Simulation summary

| formula | symmetry | functional | calculated band gap [eV] |
|---|---|---|---|
| MgTiSb2O8 | Cmmm | r2SCAN meta-GGA | 2.4 |
| CsRbWO2F4 | Ama2 | HSE06 hybrid DFT | 5.8 |
| (SF3)(BF4) | Pnma | HSE06 hybrid DFT | 7.6 |
| PtSiS | P2_13 | r2SCANh | 2.0 |